compound	symmetry	system	theory	remark	result
orthorhombic tantalum(V) nitride	-	substitutional tin on the tantalum site (Sn_Ta), site 8f (6 N, ⟨d⟩ = 2.09 Å), chemical potentials of the pure elements	HSE06 hybrid DFT	a hybrid suits this metal reservoir poorly; not checked against measurements	formation energy (EF = Eg/2) 5.40 eV; favoured charge state with the Fermi energy at the middle of the band gap -1 e; formation energy at the VBM for charge state +3 3.96 eV; formation energy at the VBM for charge state -1 6.54 eV
Cl on O's site in amorphous Ga-Zn oxide (Ga:Zn = 1:2)	-	at an O site originally bonded to Ga at 1.92 Å, Zn at 1.96 Å, Zn at 1.99 Å, Zn at 2.09 Å, Fermi level at the conduction band minimum, against ½Cl2 and ½O2	r2SCAN meta-GGA	a learned potential made the glass; not checked against measurements; one site in one model; in a larger cell the conduction band may take its electrons; includes a lasting rearrangement of the glass	ΔEf (charge -1) 2.54 eV
free pair of neutral sodium and iridium atoms	-	pair energy minus the sum of the isolated-atom energies, lowest state found	scalar-relativistic ωB97M-V	not checked against measurements	interaction potential at an internuclear distance of 0.6 Å 682.7 eV; interaction potential at an internuclear distance of 0.7 Å 398.6 eV; interaction potential at an internuclear distance of 0.8 Å 244.5 eV
H/Si(111) (1 ML, on-top sites)	-	ordered monolayer of the alkene C12H7F17 (Si-H* + R-CH=CH2 → Si-CH2CH2R*, R = 1H,1H,2H,2H-perfluorodecyl), 2.61 × 10¹⁴ molecules/cm², 1 per cell	rev-vdW-DF2	not checked against measurements	energy change per molecule on reaction of the gas with the uncoated surface (negative if energy is released) -2.03 eV; grafting energy per unit area from the vapour onto the ungrafted surface (negative = favourable) -5.3 eV/nm²
amorphous InGaO_x (In/Ga = 1/5)	-	O atom (bonded to 2 In and 1 Ga; 3.49 Å from the defect) at an O vacancy (charge 0; the missing O was bonded to 2 In and 2 Ga; nearest metals In at 2.0 Å, In at 2.0 Å, Ga at 2.1 Å, Ga at 2.5 Å and Ga at 3.1 Å)	LAK on r2SCAN geometries	such values missed their lab check; a learned potential made the glass	¹⁷O QCC (C_Q) 4.74 MHz
clean RuAl(110) slab	-	C atom (in C8H12Pt; bonded to H and 2 C, and to Ru of the surface; C-C 1.46 to 1.47 Å, C-surface Ru 2.33 Å) of reacted Pt(MeCp)Me3 (split into C8H12Pt (on Al and Ru), CH3 (on Al and Ru) and H (on Ru)), surface concentration Γ = 1.00 nm⁻²	PBEsol ΔSCF on r2SCAN+rVV10 geometries	not checked against measurements; other products may be lower	core-level C 1s binding-energy shift (relative to C bonded to H, 2 C and Pt in gaseous Pt(MeCp)Me3, 1.41, 1.43 and 2.33 Å from its heavy neighbours, after adding the adsorbate-free surface's work function) -1.74 eV
amorphous SiO₂ with 4.1 OH per 100 Å² of surface	-	reaction O-H* + Ru(tmm)(CO)3 → O-Ru(CO)3(tmm·H)* (Ru(tmm)(CO)3 = tricarbonyl(trimethylenemethane)ruthenium) at a full inhibitor layer of 1,2,4-triazole (bound by triazole + OH* → C2H2N3* + H2O; 3.4 per nm²), at a gas pressure of 10 Pa, in a 1.45 nm² simulation cell	transition-state theory on r2SCAN+rVV10	not checked against measurements; an unconfirmed saddle; one patch of a glass that a learned potential made; the slab has a lower form; with estimated vibrations	log10 of the first-order pre-exponential factor for reaction of the adsorbed species in s⁻¹ at 250 °C 11.9; log k (base 10, k in s⁻¹) for the surface reaction from the adsorbed state at 250 °C -8.3
an isolated pair of neutral Ga and Te atoms	-	lowest electronic state found, relative to the separate atoms	scalar-relativistic PBE0	not checked against measurements	interaction potential at an internuclear distance of 0.8 Å 468.1 eV; interaction potential at an internuclear distance of 0.9 Å 284.7 eV; interaction potential at an internuclear distance of 1 Å 174.8 eV; interaction potential at an internuclear distance of 1.1 Å 109.5 eV; interaction potential at an internuclear distance of 1.2 Å 69.84 eV; interaction potential at an internuclear distance of 1.3 Å 44.97 eV
amorphous HfO₂ with 6.7 OH per 100 Å² of surface	-	HfI4 adsorbed on a full inhibitor layer of aniline (bound by aniline + OH* → C6H6N* + H2O; 4.2 per nm²), less one molecule per cell,, at a gas pressure of 10 Pa, in a 1.19 nm² simulation cell	transition-state theory on HSE06-D3(BJ)//r2SCAN+rVV10	not checked against measurements; one patch of a glass that a learned potential made; with estimated vibrations	log10 θ_mol,eq (fractional, non-reactive) at 250 °C -4.3
LaOs₄As₁₂	#204	crystal structure from r2SCAN	HSE06 + Boltzmann transport with a constant mean free path	the same calculation in r2SCAN missed its lab check	apparent charge-carrier density from the modulus of the mean Hall constant at 295 K 0.339 ×10²² cm⁻³; μH(295 K) per nm of mean free path 5.50 cm²/(V s)
scission of surface-bound Rh(CH₂CHCH₂)₃ into surface-bound Rh(CH₂CHCH₂)₂ and CH₂CHCH₂ on Rh(111) predosed with H to 12.7 atoms/nm²	-	surface cell area 1.57 nm²	RPBE//rev-vdW-DF2	DFT didn't follow the whole path; the reactant is unbound in this method, so this means little	activation energy from the adsorbed reactant 0.42 eV
amorphous InZnO_x (In/Zn = 1/1)	-	O atom (bonded to 1 In and 3 Zn; 2.93 Å from the defect) at an O vacancy holding one H (charge -1; as H on metal; the missing O was bonded to 1 In and 3 Zn; nearest metals Zn at 1.8 Å, Zn at 2.1 Å, In at 2.2 Å, Zn at 2.4 Å and Zn at 3.3 Å)	r2SCAN meta-GGA	not checked against measurements; a learned potential made the glass; it may ionize in a larger cell; metals trap two of the electrons, and in HSE06 such forms are almost never as stable as charge +1; without the cell's charged background, about 0.2 eV higher per unit of positive charge; with the core hole its sign may differ	O 1s binding energy shift in the initial-state approximation, relative to the O mean in the pristine film 0.09 eV; O 1s binding energy shift in the initial-state approximation, relative to the same atom without the defect 0.03 eV
the reaction SiClOC(CH3)(CHC(CH3)(O))* → acac* + SiCl* on Si-terminated MnP-type RhSi(011) (axes b < a < c)	-	acac: acetylacetonate	r2SCAN+rVV10//rev-vdW-DF2	the same calculation in rev-vdW-DF2 missed its lab check	activation energy from the adsorbed reactant 1.56 eV
the aqueous cleavage of the Si-Sn bond of SiH3-SnH3 (a cluster model of SiGeSn) by HF2⁻	-	3 further explicit waters, etchant at 1 mol/L, associative path	ωB97M-V/SMD//B3LYP-D4	this method missed its lab check	electronic energy of the entrance-channel complex relative to the separated-reactant asymptote -17.0 kJ/mol; electronic energy of transition state 1 (silicon–fluorine bond formation) referenced to the infinitely separated reactants 8.8 kJ/mol; ΔE_elec of the first intermediate (adduct) vs. separated reactants -10.0 kJ/mol; electronic energy change from the isolated reactants to the second intermediate (bond cleaved, center bearing a new group) -18.5 kJ/mol; electronic energy of the third transition state relative to the separated reactants (Si-F forms and H transfer) -13.1 kJ/mol; electronic energy of the third intermediate relative to the separated reactants (with the bond broken and a new group on the center) -27.2 kJ/mol
Ge(100)-(2×1):H, one H per surface dimer atom	-	reaction Ge-H* + WF6 → Ge-WF5* + HF (ligand exchange on a hydrogen-ended surface), 1.28 nm² surface cell	r2SCAN+rVV10	not checked against measurements	activation energy from the adsorbed state 1.59 eV; relative energy of the transition state (zero = separated reactants) 1.24 eV; reverse activation barrier measured from the adsorbed final state 0.63 eV; effective energy barrier including the desorption step (largest climb from any state to any later state) 1.59 eV
Pt₇Cu	#225	-	r2SCAN + Boltzmann transport	this method missed its lab check	intrinsic (phonon-limited) resistivity ρ at 295 K 9.79 μΩ·cm; intrinsic (phonon-limited) resistivity ρ at 373 K 12.4 μΩ·cm; intrinsic (phonon-limited) resistivity ρ at 673 K 21.4 μΩ·cm
SiH₃⁻ formation from Ge(SiH₃)₃ by gas-phase DEA with loss of neutral Ge(SiH₃)₂	-	-	ωB97M-V//ωB97X-D3(BJ)	not checked against measurements	thermochemical onset at 0 K 0.86 eV
TiO₂ (rutile)	-	(101) film at +1% biaxial strain, space group P21/c, the ideal rutile cell's axes	DFT-LDA	not checked against measurements; undoped rutile TiO2 comes out much too soft	polarization estimated from nominal ionic charges 0.0 μC/cm2
second transition state in the aqueous cleavage of the In-O bond of [In(OH)3-OSi(OH)3]⁻ (a cluster model of a silicate of In) by H2O2 (keeping its O-O bond)	-	3 further explicit waters, etchant at 1 mol/L, a path on which the metal first binds the new group; at this point: 2 H transfers	ωB97M-V/SMD//B3LYP-D4	-	Wiberg bond index of the In–O bond to the leaving group 0.33; intrinsic atomic orbital (IAO) charge on the In center 1.56 e; IAO atomic charge on the departing O atom -0.98 e
GaN (wurtzite)	-	(0001) film, +2% epitaxial strain	r2SCAN meta-GGA	not checked against measurements	electromechanical coupling factor kt² 2.6 %
the aqueous conversion of [Mg(C5H7O2)(H2O)4]⁺ (octahedral, singlet, ligand bound by 2 carbonyl O) to [Mg(C5H7O2)(H2O)3]⁺ (trigonal bipyramidal, singlet, ligand bound by 2 carbonyl O)	-	balanced by liquid water; ligand, in any protonation state: acetylacetonate	LC-ωPBE-D3(BJ)/SMD//B3LYP-D4 with no outer waters	not checked against measurements	standard Gibbs energy change (ΔG°, 25 °C) 8.5 kJ/mol
a-In–Ga–Zn–O with cation ratio In:Ga:Zn = 1:1:2	-	O atom (bonded to 2 In and 1 Ga; 3.51 Å from the defect) at interstitial H (charge +1; as a hydroxyl; nearest metals Ga at 2.4 Å, Zn at 2.5 Å, Ga at 3.2 Å, In at 3.3 Å and In at 3.6 Å)	r2SCAN meta-GGA	such values missed their lab check; a learned potential made the glass	¹⁷O QCC (C_Q) 5.98 MHz; electric-field-gradient (EFG) asymmetry η 0.42
the reaction CH2C(O)CHC* → CHC(O)CHC* + H* on Mo(110)	-	-	optB88-vdW//rev-vdW-DF2	the same calculation in rev-vdW-DF2 missed its lab check	activation energy from the adsorbed reactant 0.89 eV
Ag (silver)	-	substitutional phosphorus atom (P_Ag)	GGA-PBEsol	this method missed its lab check	formation energy relative to the unstrained crystal at -1.5% hydrostatic volume strain -12 meV; formation energy relative to the unstrained crystal at +1.5% hydrostatic volume strain 12 meV; change in defect formation energy at -2% biaxial strain in the (111) plane -20 meV; change in defect formation energy at +2% biaxial strain in the (111) plane 28 meV; change in defect formation energy at -1% strain under uniaxial stress along [100] -2 meV; change in defect formation energy at +1% strain under uniaxial stress along [100] -1 meV